Q: What does DFT (r2SCAN) give for the 197Au Mössbauer spectrum of BaAu2GaGe [I-4m2]?
A: The quadrupole splitting ΔEQ of Au is -0.85 mm/s, the main component Vzz of the EFG tensor at Au is -7.70 ×10²¹ V/m² and the asymmetry parameter η of the Au EFG tensor is 0.46.

Q: What does r2SCAN+U give for VDyO3 [P21/c]?
A: The bulk modulus K is 203 GPa.

Task: estimate the r2SCAN + SOC result for electrons in the conduction band of Pd3Sr2P3 [Immm] (remark: The undoped crystal's own electrons and holes change the coefficient by 10 μV/K or more up to 10²¹ per cm³ at 300 K, up to 10²¹ at 600 K and up to 10²¹ at 900 K, and the second set's often at heavier doping and lower temperature too. Those values hang on the overlap, and on giving electrons and holes the same relaxation time. r2SCAN can close a real gap).
Answer: thermopower S with 1e+18 carriers/cm³ at 600 K -1 μV/K, thermopower S with 1e+19 carriers/cm³ at 600 K -1 μV/K and thermopower S with 1e+20 carriers/cm³ at 600 K -1 μV/K

Q: What does HSE06 + SOC give for hole transport in Cu2CaO4 [I41/a] (remark: The holes are so heavy that they may hop rather than move in bands, which the calculation assumes)?
A: The thermopower S with 1e+18 carriers/cm³ at 600 K is 867 μV/K, the thermopower S with 1e+19 carriers/cm³ at 600 K is 668 μV/K, the thermopower S with 1e+20 carriers/cm³ at 600 K is 470 μV/K and the thermopower S with 1e+21 carriers/cm³ at 600 K is 270 μV/K.

Task: estimate the r2SCAN+rVV10 result for tetragonal NbAs(001) on hexagonal Os(0001) (remark: the work of separation and contact potential missed their lab checks).
Answer: ideal work of separation 3.47 J/m2 and contact potential difference (CPD) -1.02 eV

Task: estimate the hybrid DFT (HSE06) result for Co on Hf's site in amorphous HfO2 (mean over sites) (remark: this method missed its lab check; a learned potential made the glass; often inside a band).
Answer: ε_vert(-2→-3) − E_VBM 5.90 eV and EC − Et, vertical transition -2 → -3 -0.32 eV

Task: estimate the DFT (r2SCAN) result for AgCoMnCl6 [P-31c].
Answer: Weiss constant θ 99 K

Task: estimate the r2SCAN shifted to the HSE06 gap result for TcMg2Na3O6 [C2/m].
Answer: direct optical absorption coefficient α at λ = 589 nm 30 per μm

Q: What does DFT (r2SCAN) give for Al2PtPdSc2Li2 [P-4m2]?
A: The main component Vzz of the EFG tensor at Sc is -0.80 ×10²¹ V/m².

Task: estimate the DFT (r2SCAN) result for HgGa4As4S [R3m].
Answer: root-mean-square displacement of Hg along one axis at 298 K 0.155 Å, root-mean-square displacement of Ga along one axis at 298 K 0.097 Å, root-mean-square displacement of As along one axis at 298 K 0.091 Å and root-mean-square displacement of S along one axis at 298 K 0.112 Å

Q: What does DFT (r2SCAN) give for Ti3RhZn2 [P4mm]?
A: The number of interstitial electrons per formula unit is 0.20.

Q: What does r2SCAN with HSE06 band edges give for Co_Ag in Ag2O3 [Fdd2] (atomic chemical potentials pinned by the products of host decomposition) (remark: further charges may be stable)?
A: The defect formation energy ΔHD,q (q = +2, EF = EV) is 0.24 eV and the defect formation energy ΔHD,q (q = +1, EF = EV) is -0.04 eV.

Q: What does r2SCAN+rVV10 give for K6I2Br3 [C2/m]?
A: The volume per atom is 41.7 Å^3/atom.

Q: What does DFT (r2SCAN) give for Co2CaSiP [I4mm]?
A: The energy of the lowest plasmon mode is 16.78 eV.

Task: estimate the DFT (r2SCAN) result for Bi4AuPd5 [I4].
Answer: main component Vzz of the EFG tensor at Au -18.4 ×10²¹ V/m², asymmetry parameter η of the Au EFG tensor 0.00, magnitude of the Au quadrupole coupling constant 243 MHz and highest zero-field quadrupole resonance frequency of the Au nuclei 122 MHz

Task: estimate the r2SCAN+rVV10 with HSE06 band edges result for Si_V in V2O9Se2 [P21/c] (crystallographic site 4e at (0.04, 0.17, 0.43), synthesis conditions most favoring the defect) (remark: further charges may be stable).
Answer: defect formation energy ΔHD,q (q = 0, EF = EV) 2.93 eV and defect formation energy ΔHD,q (q = -1, EF = EV) 4.19 eV

Task: estimate the hybrid DFT (HSE06) result for F_Te in Cu3KTe2 [C2/m] (4i Wyckoff site with reduced coordinates (0.48, 0, 0.75)).
Answer: (−/+) thermodynamic transition level above the valence band edge 0.15 eV and (−/+) thermodynamic transition level below the conduction band edge 1.21 eV

Q: What does DFT (r2SCAN) give for C11b PdTi2?
A: The αa (300 K) is 5.8 ×10⁻⁶ K⁻¹, the linear thermal expansion coefficient αb at room temperature is 5.8 ×10⁻⁶ K⁻¹ and the coefficient of thermal expansion (CTE) in the c direction at room temperature is 18.6 ×10⁻⁶ K⁻¹.

Q: What does r2SCAN + SOC give for In2S3 [Cmc21]?
A: The undoped Seebeck coefficient at 900 K in the density-of-states scattering model is -912 μV/K.

Task: estimate the r2SCAN + SOC result for MnLiBr3 [P21/m].
Answer: mL(Mn) with the spin axis along [−0.55 −0.33 1] 0.014 μB and mL(Mn) with the spin axis along [−0.19 1 0] 0.013 μB

Q: What does r2SCAN + SOC give for InFe2Y4Ge4 [C2/m]?
A: The mL(Fe) with the spin axis along [0.30 0 1] is 0.072 μB and the mL(Fe) with the spin axis along [−0.97 0 1] is 0.071 μB.

Q: What does r2SCAN+U+rVV10 give for Mo2SbO8 [C2/m]?
A: The volume per atom is 12.5 Å^3/atom.

Task: estimate the r2SCAN with HSE06 band edges result for Mn_Sn in cubic perovskite SnBaO3 (growth conditions giving the lowest defect formation energy) (remark: further charges may be stable).
Answer: midgap formation energy 0.96 eV

Task: estimate the HSE06 + SOC result for the Ge0.875Si0.125/Al0.5In0.5P interface, strained to ZnSe (110) (remark: this method failed a lab check: barrier for electrons).
Answer: band offset CBM(second layer) − CBM(first layer) 0.186 eV